Calculated properties

Task: estimate the DFT (PBE) result for Hf2RhPd2Si2 in Pbam.
Answer: net moment 0.05 μB per atom